Calculated properties

Formula & System & Functional & Remark & Result \\
\hline
Bi-for-Ti substitution in amorphous TiSi & average over sites & RPBE on r2SCAN geometries & not checked against measurements; a learned potential made the glass; some hops differ from the host atom's; sites were chosen for an easy hop of the host's atom & binding energy to a neighbouring Ti vacancy (positive if they attract) 0.22 eV \\
In on Ti's site in amorphous TiB2 & mean over sites & PBEsol on r2SCAN geometries & not checked against measurements; a learned potential made the glass; some hops differ from the host atom's; sites were chosen for an easy hop of the host's atom & binding energy to a neighbouring Ti vacancy (positive if they attract) 0.35 eV; activation energy of the vacancy hop relative to Ti's own (barrier difference less binding) -1.24 eV \\
Ga-for-Ti substitution in amorphous Ti$_{38}$B$_{25}$N$_{37}$ & average over sites & r2SCAN & not checked against measurements; a learned potential made the glass; sites were chosen for an easy hop of the host's atom & binding energy to a neighbouring Ti vacancy (positive if they attract) 0.06 eV \\
W on Ti's site in amorphous TiSi & mean over sites & PBEsol on r2SCAN geometries & not checked against measurements; a learned potential made the glass; only 2 sites gave a value; sites were chosen for an easy hop of the host's atom & binding energy to a neighbouring Ti vacancy (positive if they attract) -0.08 eV; activation energy of the vacancy hop relative to Ti's own (barrier difference less binding) 0.50 eV \\
Bi on Ti's site in amorphous Ti42Si8N50 & mean over sites & r2SCAN & not checked against measurements; a learned potential made the glass; some hops differ from the host atom's; some hops don't start from their lowest state; only 2 sites gave a value; sites were chosen for an easy hop of the host's atom & binding energy to a neighbouring Ti vacancy (positive if they attract) 0.54 eV; activation energy of the vacancy hop relative to Ti's own (barrier difference less binding) -1.18 eV \\